DFT results

r²SCAN predicts that Mg2Ni3Si5 in #72 (NM calculation) has an atomic volume of 13.9 Å3/atom. r²SCAN+U gives CrFO4Se in #15 an atomic volume of 12.4 Å3/atom.